Nb2Se (space group No. 129)
functional: DFT (r2SCAN)
mass per unit volume: 7.48 g/cm^3
energy relative to competing phases: -20 meV per atom
cohesive energy: 5.75 eV per atom
D(E_F): 0.65 per eV per atom

CrFeAl4 (space group No. 123)
functional: DFT (r2SCAN)
mass per unit volume: 4.48 g/cm^3
energy relative to competing phases: 45 meV per atom
cohesive energy: 3.94 eV per atom
D(E_F): 0.10 per eV per atom